{"formula": "c-In2O3", "case": "Mo-on-In substitution, charge +1, spin 1, on the In site with 6 O at a mean 2.19 Å, about C2 symmetry, nucleus: In with 6 O at 2.17 to 2.26 Å, 3.82 Å from the atom with the most spin, mean of 2 alike", "xc": "HSE", "¹¹⁵In nuclear quadrupole coupling constant [MHz]": 156, "nuclear quadrupole coupling asymmetry η": 0.39, "atomic spin population (Voronoi partitioning) [electrons]": 0.002, "local s-channel spin population (PAW-sphere projection) [electrons]": 0.001, "site-projected net spin of p character (PAW sphere) [electrons]": 0.001}